## cleavage of the ring–O bond in cyclo[C(CH3)CH(O)CHCHCH]*, giving (MeCp)* and O*, on the (100) face of iridium
rev-vdW-DF2 results
remark: not checked against measurements
ΔE_rxn (species adsorbed separately): -0.75 eV